* GaYF₆ (space group #225): HSE06 (remark: doubtful) orientationally averaged effective hole mass (harmonic average) 3.805 m_e
* Cu₄MgCaSi₂Se₆Te₂ (space group #8): LDA orientationally averaged effective hole mass (harmonic average) 0.513 m_e